First-principles data

Crystal	Symmetry	Case	Method	Result	expt.
Ti2Pt3Ag intermetallic	Pmm2, no. 25	-	DFT (r2SCAN)	volumetric mass density 13.74 g/cm3; energy relative to competing phases 32 meV atom⁻¹; E_coh 5.70 eV/atom; D(E_F) 0.51 per eV per atom	-
NiCu2GeAs3	Pc	no spin	r2SCAN+rVV10	volumetric mass density 7.38 g/cm3; E_coh 3.77 eV/atom; D(E_F) 0.379 per eV per atom	-
Sr4BiO7 (strontium bismuth oxide)	P21, no. 4	-	DFT (r2SCAN)	volumetric mass density 5.75 g/cm3; energy relative to competing phases 52 meV atom⁻¹; E_coh 4.78 eV/atom	-
Al4Ge3 (aluminum germanide)	C2221, no. 20	-	DFT (r2SCAN)	volumetric mass density 3.58 g/cm3; energy relative to competing phases 36 meV atom⁻¹; E_coh 3.68 eV/atom; D(E_F) 0.10 per eV per atom	-
Mn2GaSi (manganese gallium silicide)	I4/mmm, no. 139	-	DFT (r2SCAN)	volumetric mass density 6.58 g/cm3; energy relative to competing phases 100 meV atom⁻¹; E_coh 3.70 eV/atom; D(E_F) 0.49 per eV per atom	-
K2NiF4-type calcium orthogermanate	-	-	DFT (r2SCAN)	volumetric mass density 4.42 g/cm3; energy relative to competing phases 99 meV atom⁻¹; E_coh 5.48 eV/atom	density 4.42 g/cm³ (K2NiF4 type, 298 K, X-ray density, X-ray powder diffraction)
ordered ZnSn0.5Si0.5N2	Pna21, no. 33	-	r2SCAN+rVV10	volumetric mass density 5.92 g/cm3; energy relative to competing phases 11 meV atom⁻¹; E_coh 4.43 eV/atom	-
Ca3Fe4Sn13 intermetallic	Pm-3n, no. 223	-	DFT (LDA)	volumetric mass density 7.47 g/cm3; energy relative to competing phases 42 meV atom⁻¹; D(E_F) 0.59 per eV per atom	-
CaFe4Al6Si2 (calcium iron aluminum silicide)	Immm, no. 71	-	DFT (r2SCAN)	volumetric mass density 4.38 g/cm3; energy relative to competing phases 16 meV atom⁻¹; E_coh 4.27 eV/atom; D(E_F) 0.48 per eV per atom	-
In2SiS5	P21, no. 4	-	r2SCAN+rVV10	volumetric mass density 3.63 g/cm3; energy relative to competing phases 45 meV atom⁻¹; E_coh 3.91 eV/atom	-
AuGe2O3(BO3)	Pnna	-	DFT (r2SCAN)	volumetric mass density 4.68 g/cm3; energy relative to competing phases 122 meV atom⁻¹; E_coh 5.06 eV/atom	-
Sr2Mg3O5 (strontium magnesium oxide)	Cmcm, no. 63	-	DFT (r2SCAN)	volumetric mass density 4.01 g/cm3; energy relative to competing phases 75 meV atom⁻¹; E_coh 5.19 eV/atom	-